Simulation summary

Formula  Space group  Functional  Remark  ΔE_f [eV/atom]
AlInO3  #12  DFT-PBE  doubtful: it includes the strain energy of another functional's geometry  -2.1